Calculated properties

* Al₄N₃As [Pmm2], lattice parameters set to Ga₄N₃As values: r2SCAN+SOC calculated electronic band gap 0.00 eV
* dinickel silicide (Ni₂Si) [Fm3̄m], lattice parameters set to Ir₂Si values: HSEsol calculated electronic band gap 0.00 eV; vs experiment: unstrained Ni2Si (Pnma): band gap 0 eV (metallic, no gap)
* Nb₄C₂SeSTe₂ [Cm]: r2SCAN+D3(BJ) D(E) averaged from about 0.4 eV below to about 0.4 eV above EF 0.238 states/eV per atom, frequency of the highest optical mode at Γ in the computed cell 597.0 cm⁻¹, E_mix (ref. Nb₂CSTe and Nb₂CSeTe, both P3m1) 0.546 meV/atom
* Sc₃CPb [Pm3̄m]: r2SCAN+rVV10 calculated electronic band gap 0.00 eV